Calculated properties

1. trigonal Ca<sub>3</sub>Cu<sub>2</sub>Zn<sub>2</sub>P<sub>4</sub> (space group P-3m1, no. 164): r²SCAN (remark: without LO-TO splitting) ω<sub>max</sub>(Γ) 322 cm-1
2. orthorhombic PdPtS<sub>2</sub> (space group Pmmm, no. 47): r²SCAN (remark: without LO-TO splitting) ω<sub>max</sub>(Γ) 445 cm-1
3. cubic VFe (space group Pm-3m, no. 221): r²SCAN (remark: without LO-TO splitting) ω<sub>max</sub>(Γ) 202 cm-1
4. beta-Al2TiO5 (space group Cmcm): r²SCAN (remark: without LO-TO splitting) ω<sub>max</sub>(Γ) 896 cm-1
5. monoclinic LaY<sub>3</sub>Se<sub>6</sub> (space group P2<sub>1</sub>/m, no. 11): r2SCAN+rVV10 (remark: without LO-TO splitting) ω<sub>max</sub>(Γ) 234 cm-1
6. tetragonal Cu<sub>3</sub>PO<sub>4</sub> (space group I-42m, no. 121): r²SCAN (remark: has imaginary modes; without LO-TO splitting) ω<sub>max</sub>(Γ) 972 cm-1
7. monoclinic Ag<sub>2</sub>PbO<sub>2</sub> (space group C2/c, no. 15): r²SCAN (remark: without LO-TO splitting) ω<sub>max</sub>(Γ) 481 cm-1
8. monoclinic CaY<sub>2</sub>Te<sub>4</sub> (space group P2/m, no. 10): r2SCAN+rVV10 (remark: without LO-TO splitting) ω<sub>max</sub>(Γ) 205 cm-1
9. Nb3Al2C (space group P4132): r²SCAN (remark: without LO-TO splitting) ω<sub>max</sub>(Γ) 665 cm-1
10. monoclinic FeNbO<sub>4</sub> (space group C2/m, no. 12): r2SCAN+U (remark: without LO-TO splitting) ω<sub>max</sub>(Γ) 874 cm-1 [lab value: FeNbO4 (monoclinic, P2/c): highest zone-centre phonon 818 cm⁻¹ (Ag, highest Raman-active mode, Raman spectroscopy)]
11. trigonal LaGa(PO<sub>4</sub>)<sub>2</sub> (space group P-3, no. 147): r²SCAN (remark: without LO-TO splitting) ω<sub>max</sub>(Γ) 1111 cm-1
12. alpha-B<sub>6</sub>O: r²SCAN (remark: without LO-TO splitting) ω<sub>max</sub>(Γ) 1152 cm-1
13. rhombohedral HgZnO<sub>2</sub> (space group R-3m, no. 166): r²SCAN (remark: without LO-TO splitting) ω<sub>max</sub>(Γ) 658 cm-1
14. tetragonal Ba<sub>2</sub>ZnN<sub>2</sub> (space group I4/mmm, no. 139): r²SCAN (remark: without LO-TO splitting) ω<sub>max</sub>(Γ) 651 cm-1
15. CaCuScSe3 (space group Cmcm): r²SCAN (remark: has imaginary modes; without LO-TO splitting) ω<sub>max</sub>(Γ) 265 cm-1
16. patronite VS4 (space group C2/c): r2SCAN+rVV10 (remark: without LO-TO splitting) ω<sub>max</sub>(Γ) 570 cm-1
17. monoclinic CH<sub>3</sub>KO<sub>4</sub>S (space group P2<sub>1</sub>/c, no. 14): r2SCAN+rVV10 (remark: without LO-TO splitting) ω<sub>max</sub>(Γ) 3159 cm-1
18. orthorhombic RbDy<sub>2</sub>CuSe<sub>4</sub> (space group Cmcm, no. 63): r2SCAN+rVV10 (remark: without LO-TO splitting) ω<sub>max</sub>(Γ) 212 cm-1
19. orthorhombic Ca<sub>2</sub>PO<sub>3</sub>N (space group Pnma, no. 62): r²SCAN (remark: has imaginary modes; without LO-TO splitting) ω<sub>max</sub>(Γ) 1138 cm-1
20. monoclinic Lu<sub>2</sub>WO<sub>6</sub> (space group P2/c, no. 13): r²SCAN (remark: without LO-TO splitting) ω<sub>max</sub>(Γ) 842 cm-1
21. CaF2-type PtAl<sub>2</sub>: r²SCAN (remark: without LO-TO splitting) ω<sub>max</sub>(Γ) 298 cm-1
22. orthorhombic KCu(CO<sub>3</sub>)F (space group Pmc2<sub>1</sub>, no. 26): r²SCAN (remark: without LO-TO splitting) ω<sub>max</sub>(Γ) 1568 cm-1
23. orthorhombic RbCu<sub>2</sub>TaSe<sub>4</sub> (space group Ama2, no. 40): r2SCAN+rVV10 (remark: without LO-TO splitting) ω<sub>max</sub>(Γ) 292 cm-1
24. tetragonal InAsO<sub>4</sub> (space group I4<sub>1</sub>/amd, no. 141): r²SCAN (remark: without LO-TO splitting) ω<sub>max</sub>(Γ) 892 cm-1